Calculated properties

Formula & Space group & System & measured & Method & Remark & Result \\
\hline
ordered In0.5Al0.5N & Pna21 & (100) slab, film thickness 8.6 Å & - & PBE+D3(BJ) & - & EA 4.13 eV \\
V6WN7 & R-3 & - & - & DFT (r2SCAN) & - & average DOS within approximately ±0.4 eV of the Fermi level 0.670 states/eV per atom \\
InCu2ScO4 & C2/m & (010) slab, film thickness 4.9 Å & - & HSEsol & - & calculated E_gap 1.82 eV \\
Al4TeSe2S & P3m1 & I atom occupying a Se lattice site (I_Se) (site 1 of 2), 1 in every 8 substituted & - & MACE-MPA-0+D3(BJ) (machine-learned potential) & - & energy of substitution 0.52 eV \\
Ge3Si & P-4m2 & - & - & DFT-PBEsol & - & V/N 22.0 A^3/atom \\
Al4Ga2As3Sb3 & Pm & - & - & DFT-PBEsol & - & transverse sound velocity vt of the polycrystalline aggregate 2.753 km/s; elastic-constant Debye temperature TD 308.4 K \\
zinc-blende AlP & F-43m & (110) surface, 5.8 Å film & - & WC & doubtful: it includes the strain energy of another functional's geometry & surface energy per unit area 1.05 J m⁻² \\
Ge5SiN8 & I-4 & neutral Cu interstitial, 28-atom cell, from the pure elements & - & DFT-PBE & doubtful: it includes the strain energy of another functional's geometry & E_f 6.13 eV \\
InGa2N3 & R3 & - & - & DFT (r2SCAN) & - & a 5.732 Å; lattice parameter c 16.14 Å \\
cubic Mg2Ge & - & - & band gap 0.55 eV (polycrystal, thermal gap, extrapolated to 0 K) & HSEsol & - & calculated largest eigenvalue gap in the neighborhood of the Fermi level 0.490 eV; calculated HOMO-LUMO energy gap ΔEHL 0.490 eV \\
VTiBe4 & F-43m & - & - & DFT-PBEsol & - & heat of formation -0.18 eV/atom \\
SbTaS2Se2 & P-6m2 & neutral S-on-Se antisite (S_Se), relative to the pure elements, supercell of 24 atoms & - & PBE+D3(BJ) & - & E_f -0.49 eV \\
Sc2YN3 & P-3m1 & - & - & SCAN & doubtful: it includes the strain energy of another functional's geometry & heat of formation -2.12 eV/atom \\
bulk Janus 3R-MoSSe & - & two-dimensional crystal, 2 layers thick & - & r2SCAN+rVV10 & doubtful & EA 4.99 eV \\
Nb3Ta2ZrN6 & Cm & neutral N vacancy (V_N) (next to 3 Nb and 3 Ta), relative to the pure elements, supercell of 36 atoms & - & DFT-PBEsol & - & E_f 2.89 eV \\
K4SbP2 & Cmcm & - & - & DFT-PBE & - & mass density 2.364 g/cm³; mean nearest-neighbour distance 3.045 Å; a 5.083 Å; b 12.00 Å; lattice parameter c 15.67 Å; mean nearest-neighbour distance of Sb 2.516 Å \\